crystal & symmetry & theory & bulk modulus B [GPa] \\
\hline
AuMg$_3$ & P6$_3$/mmc, no. 194 & r2SCAN & 64 \\